Calculated properties

Zr2Se (space group P63/mmc), (11-20) surface, 3.5 Å film by HSE06 (remark: doubtful) → calculated smallest direct gap 0.409 eV
orthorhombic WPt₅ (space group Cmmm), (100) face, 5.8 Å film by PBEsol → density of states within about 0.2 eV of the Fermi level 1.049 states/eV per atom